Calculated properties

DFT (PBEsol) gives fluorine diffusion along the CSL heterointerface of Cu(111) and N-terminated TaN(0001) in the WC structure (coincidence-site match of 4:3 surface cells, θ = 30°, TaN strain -0.6%, -0.6%) (remark: the same calculation in r2SCAN missed its lab check; an idealized interface; some host atoms leave their sites in the lowest form) an energy of the interstitial F above the most stable state of F there of 1.39 eV.